When CsGeVO₄ in Pnma is calculated with r²SCAN, the magnetic moment is 0.29 μB/atom.